First-principles data

When half-Heusler TiPtGe (space group F-43m) (-0.8% biaxial strain in the (001) plane) is calculated with r²SCAN, the volume is 17.4 Å³ per atom.
We ran PBEsol on monoclinic Zn2CdSeTe2 (space group P2) (+2.4% uniaxial strain along [010]) and found that its softest optical mode frequency at q = 0 (negative if unstable) is 22.99 1/cm.
When CsBrF6 (space group R-3m) (+0.75% biaxial strain in the (11-20) plane) is calculated with HISS+SOC, the theoretical energy gap is 5.66 eV.
We ran PBEsol on BaRh2Cu3 (space group P6/mmm) and found that its incompressibility is 117 GPa.
When Si3Ni2 (space group I4/mmm) is calculated with PET-OMat-S (machine-learned potential), the Voigt–Reuss–Hill shear modulus is 30.23 GPa, the VRH-averaged elastic modulus E is 84.58 GPa, the isotropic Poisson ratio (VRH) is 0.399, the longitudinal sound speed in the polycrystalline material is 5.753 km/s, the transverse wave speed c_T in a polycrystalline solid is 2.357 km/s and the Debye temperature from elastic constants is 344.0 K.
We ran MACE-MPA-0 (machine-learned potential) on tetragonal Ga7PAs6 (space group I-4m2) (on the lattice of Ga7PSb6) and found that its softest optical mode frequency at q = 0 (negative if unstable) is 40.60 1/cm.
When rhombohedral RhNaF6 (space group R-3) (-1.6% biaxial strain in the (0001) plane) is calculated with r²SCAN (remark: without LO-TO splitting), the highest-frequency Γ mode without LO–TO splitting is 651 1/cm.
We ran PBEsol on SrGa4O7 (space group C2/c) (+1.6% uniaxial strain along [001]) (remark: without LO-TO splitting) and found that its highest-frequency Γ mode without LO–TO splitting is 799 1/cm.